First-principles data

bare Ru(0001), surface Ru atom (bonded to H and 9 Ru; 0.1 Å below the adsorbate-free surface's top heavy atom) beside the adsorbed product of the step Ta(NMe2)5 → Ta(NMe2)4* + NMe2*, coverage 0.99 per nm²
functional: RPBE ΔSCF on r2SCAN+rVV10 geometries
remark: its lab check passed, but had no case like this; the product may have lower forms
Ru 3d5/2 binding energy (referenced to the Fermi level, calibrated to one measured line): 279.67 eV
Ru 3d5/2 relative binding energy (substrate line set to zero): -0.33 eV

reaction TiCl4* + Si* → TiCl3* + SiCl* on Si-terminated TiSi(210) (axes b < c < a)
functional: harmonic transition-state theory on RPBE//rev-vdW-DF2
remark: a lower minimum lies just before the saddle
log10(kf/s⁻¹) at 200 °C, per site at unit coverages: 2.7
log10(kf/s⁻¹) at 300 °C, per site at unit coverages: 4.4
log10(kf/s⁻¹) at 400 °C, per site at unit coverages: 5.6

low-density amorphous InGaZnO4 (5.53 g/cm³), In atom (neighbours O at 2.04, 2.06, 2.13, 2.20 and 2.23 Å; nearest metal Ga at 2.86 Å; 3.81 Å from the defect) at an O vacancy (charge +1; the missing O was bonded to 2 In and 2 Ga; nearest metals Ga at 1.9 Å, In at 2.1 Å, Ga at 2.5 Å, In at 2.6 Å and Ga at 3.4 Å)
functional: LAK on r2SCAN geometries
remark: a learned potential made the glass; this form is never the stable one in HSE06
s-orbital spin population in the atom's PAW sphere: 0.001 electrons
p-orbital spin population in the atom's PAW sphere: 0.000 electrons
local d spin magnetization in the PAW sphere: 0.000 electrons

amorphous oxide with a metal composition of In:Ga:Zn = 3:1:1, O atom (bonded to 3 In; 2.97 Å from the defect) at an O vacancy holding two H (charge 0; as two H on metals; the missing O was bonded to 3 In and 1 Ga; nearest metals Ga at 1.8 Å, In at 2.3 Å, In at 2.7 Å, In at 2.7 Å and In at 3.4 Å)
functional: r2SCAN meta-GGA
remark: not checked against measurements; a learned potential made the glass; with the core hole its sign may differ
initial-state chemical shift of the O 1s binding energy from its mean in the defect-free film: -0.56 eV
defect-induced initial-state shift in the O 1s binding energy of the same atom: -0.12 eV

one Sb atom on free-standing single-layer h-BN with a one-ring hole of six atoms, mono-H-terminated at its 6 rim atoms, at the relaxed adatom position
functional: r2SCAN+rVV10
remark: this method missed its lab check
distance from the sheet's mid-plane: 2.86 Å

gaseous WHCl4⁺, singlet, cation of: tetrachlorohydridotungsten
functional: ωB97X-D3(BJ)
charge on the W atom from Hirshfeld population analysis (HPA): 0.66 e
charge on the H atom from Hirshfeld population analysis (HPA): 0.01 e
minimum Hirshfeld charge on a single Cl atom: 0.07 e
maximum Hirshfeld partial charge among the Cl atoms: 0.10 e

gaseous MoCpCl(CO)3, name: tricarbonylchloro(cyclopentadienyl)molybdenum
functional: ωB97X-D3(BJ)
charge on the Mo atom from Hirshfeld population analysis (HPA): 0.35 e
total Hirshfeld charge of the cyclopentadienyl group: 0.06 e
charge on the Cl atom from Hirshfeld population analysis (HPA): -0.32 e
least positive net Hirshfeld charge on one coordinated CO: -0.05 e
Hirshfeld charge of the most positive CO ligand: -0.02 e

gas-phase dissociative ionization e⁻ + CH3CHFCH3 → iPr + F⁺ + 2 e⁻, parent molecule: 2-fluoropropane
functional: CCSD(T)//ωB97X-D3(BJ)
thermochemical reaction threshold ΔE(0 K): 22.22 eV

Σ17(410)[001] STGB in fcc Rh
functional: r2SCAN meta-GGA
minimum Rh–Rh separation: 2.42 Å

gas-phase dissociative electron attachment e⁻ + Se(NMe2)2 → Se(NMe2)⁻ + NMe2
functional: CCSD(T)//ωB97X-D3(BJ)
remark: not checked against measurements
thermochemical reaction threshold ΔE(0 K): 0.41 eV

Cl⁺ fragment ion production via e⁻ + B(SiCl3)Cl2 → B(SiCl3)Cl + Cl⁺ + 2e⁻ in the gas phase
functional: PBE0-D3(BJ)//ωB97X-D3(BJ)
remark: not checked against measurements
thermochemical reaction threshold ΔE(0 K): 18.00 eV

defect complex of an oxygen vacancy and an added sulfur atom near the a-SiO2/a-InGaZnO4 heterointerface (model 2), within non-crystalline InGaZnO4, 0.5 Å from interface no. 1
functional: HSE06 hybrid DFT
remark: one site in one model
net magnetic moment (spin only) in charge state 0: 0.00 μB
nearest-neighbour distance of the S atom (S–Si), q = 0: 2.177 Å
IAO charge of the S atom, charge state 0: -0.71 e

gas-phase dipolar dissociation e⁻ + Sb(SiH3)3 → Sb(SiH3)2⁻ + SiH3⁺ + e⁻
functional: B2GP-PLYP-D3(BJ)//ωB97X-D3(BJ)
remark: not checked against measurements
thermochemical reaction threshold ΔE(0 K): 8.58 eV

gas-phase ligand exchange between ScCl3 and SiH2Cl2 to form ScHCl2 and SiHCl3
functional: ωB97X-D3(BJ)
ΔrS(298 K, 1 bar): 6.4 J/(mol K)
zero-point vibrational energy contribution to the heat of reaction: -6.9 kJ mol⁻¹

monoclinic HfO2 (P21/c), interstitial H, charge -1, C1 symmetry, local vibrational mode: the 3rd highest of 3
functional: RPBE at r2SCAN's lattice
mode frequency (harmonic): 968 cm^-1

reaction Mo((CH3)3CN)* → Mo(CH3C(CH2)(CH3)N)* + H* on Mo(111)
functional: rev-vdW-DF2
remark: this method missed its lab check
forward activation barrier from the adsorbed reactant: 0.80 eV